First-principles data

orthorhombic Hf3Zr (Cmmm)
functional: PBEsol
ΔE_f: 0.06 eV atom⁻¹

monoclinic HfZr5In3N3 (Cm)
functional: HSE06
N(E) within ~0.4 eV of E_F: 0.336 states/eV per atom

orthorhombic Sc3SnTe2 (Immm)
functional: rev-vdW-DF2
mean atomic volume: 25.5 A^3/atom

PtPbBiO6 (P312), +2.4% biaxial strain in the (0001) plane, other dimensions held
functional: PBEsol
calculated E_gap: 0.00 eV